Calculated properties

crystal, case, functional, remark, passivation reaction energy (negative if exothermic) exchanging atoms with N2 molecules and H2 molecules (Fermi level at mid-gap of GaN) [eV], "passivation reaction energy (negative if exothermic) from NH3, releasing H2 (Fermi level at mid-gap of GaN) [eV]"
O vacancy with added NH near the interface of SiO2 on the polar faces of GaN, "SiO₂/GaN interface #1 (Ga-polar, (0001)), 0.7 Å on the amorphous SiO₂ side", r2SCAN, one site in one model; not checked against measurements, -2.93, -1.94